DFT results

[LDA] Tl3TiF6 in Fm-3m: magnetic moment per atom = 0.1 Bohr magnetons per atom
[LDA] AlO₆RuSb₂ in C2/m, monoclinic: magnetic moment per atom = 0.0 Bohr magnetons per atom
[LDA] CGeMn₂Y in Cmcm, orthorhombic, spins ferromagnetic: magnetic moment per atom = 0.4 Bohr magnetons per atom
[PBEsol] AlBiFe2O6 in R3, +3% uniaxial strain along [0001]: magnetic moment per atom = 0.0 Bohr magnetons per atom
[optB86b-vdW] Co₄Si₄VZr in C2/m, monoclinic, on the lattice of Co4HfZrSi4: magnetic moment per atom = 0.1 Bohr magnetons per atom
[PBEsol] CuFeRh2F12 in P-1: magnetic moment per atom = 0.4 Bohr magnetons per atom
[LDA] B₂CNi₂Tb in I4/mmm, tetragonal: magnetic moment per atom = 1.0 Bohr magnetons per atom
[r2SCAN+rVV10] CaCo₂O₅Sr in Pmmm, orthorhombic: magnetic moment per atom = 0.6 Bohr magnetons per atom